| Compound | Symmetry | measured | Method | Result |
|---|---|---|---|---|
| Fe7Cr6Nb2Ta11 | R-3m, rhombohedral | - | GGA-PBE | ΔE_f -0.11 eV atom⁻¹ |
| Pt6STe5 | Cm, monoclinic | - | PET-OMat-S (machine-learned potential) | mean atomic volume 23.0 Å³ per atom |
| YHg | Pm-3m, cubic | a = 3.682 Å (CsCl type, 298 K) | GGA-PBE | density 9.277 g/cm3; average distance from each atom to its closest neighbor 3.229 Å; length of lattice vector a 3.728 Å; mean distance between the mercury site and the 8 closest atoms 3.229 Å |
| Zn2MgO3 | Imm2, orthorhombic | - | SevenNet-0 (machine-learned potential) | mean atomic volume 12.4 Å³ per atom |